Computed values

formula; space group; case; method; magnetic moment [μB/atom]
Mg6CoNi2; P2, monoclinic; (001) biaxial strain, ε = +1%; PBEsol; 0.1